PBE0-D3(BJ)//ωB97X-D3(BJ) predicts that the gas-phase abstraction MoF6 + CH3 → MoF5 + CH3F (remark: the same calculation in ωB97M-V missed its lab check on activation energies) has an activation enthalpy ΔH‡ at 298 K for the doublet pathway from isolated reactants of 3.6 kJ/mol.
ωB97M(2)//PBE0-D3(BJ) predicts that the gas-phase reaction Ta(NtBu)(NMe2)3 → Ta(NtBu)H(NMe2)2 + MeN=CH2 (remark: not checked against measurements; the saddle lies below the separated products) has a one-step activation enthalpy at 298 K of 181.4 kJ/mol.
ωB97M-V//PBE0-D3(BJ) gives the gas-phase reaction SiH3(NSi2H6) + NH3 → SiH2(NH2)(NSi2H6) + H2 (NSi2H6: disilylamido) (remark: not checked against measurements; the barrier from the reactants' complex may be much higher) a one-step barrier height in enthalpy at 298 K with respect to the free reactants of 140.3 kJ/mol, a ΔG^‡ at 298 K, 1 bar for one step, referenced to isolated reactants of 187 kJ/mol, a ΔG^‡ at 500 K, 1 bar for one step, referenced to isolated reactants of 218 kJ/mol and a ΔG^‡ at 700 K, 1 bar for one step, referenced to isolated reactants of 249 kJ/mol.
PBE0-D3(BJ) predicts that the gas-phase reaction Cu(iPr-amd) → Cu(CH3) + CH3CH(CH3)NC(CH3)NCHCH3 (iPr-amd: N,N'-diisopropylacetamidinate) (remark: the same calculation in ωB97M-V missed its lab check on main-group barriers; the saddle lies below the separated products) has a ΔH‡(298 K), single step of 90.2 kJ/mol and a single-step activation entropy at 298 K and 1 bar of -20 J/(mol K).
PBE0-D3(BJ)//ωB97X-D3(BJ) gives the gas-phase reaction CoCp(CO) + Si(OH)(OSiH3)3 → CoH(OSi(OSiH3)3)Cp(CO) (second reactant: a molecular model of a lone silanol; surface modeled: silica) (remark: not checked against measurements) an enthalpy of activation at 298 K (triplet pathway, from separated reactants) of 108.0 kJ/mol.
ωB97M-V//PBE0-D3(BJ) gives the gas-phase reaction TiCl3(OEt) → TiHCl3 + MeCHO (remark: not checked against measurements; the saddle lies below the separated products) a one-step activation enthalpy at 298 K of 220.5 kJ/mol, an activation Gibbs energy ΔG‡ at 298 K and 1 bar for a single step of 222 kJ/mol, an activation Gibbs energy ΔG‡ at 500 K and 1 bar for a single step of 221 kJ/mol and an activation Gibbs energy ΔG‡ at 700 K and 1 bar for a single step of 220 kJ/mol.
CCSD(T)//PBE0-D3(BJ) gives the gas-phase reaction Al(CH3CH(CH2)CH3)2(EtCp) → Al(CH3CH(CH2)CH3)(EtCp)(CH3) + CH3CHCH2 (remark: the same calculation in ωB97M-V missed its lab check on main-group barriers; a bond opens before this saddle, over an unknown barrier) a ΔH‡(298 K), single step of 183.7 kJ/mol.
PBE0-D3(BJ) gives the gas-phase reaction Li(OiPr) → Li(OH) + propene (remark: not checked against measurements) a one-step activation enthalpy at 298 K of 235.0 kJ/mol and a single-step entropy of activation, ΔS‡, at 298 K and 1 bar of 1 J/(mol K).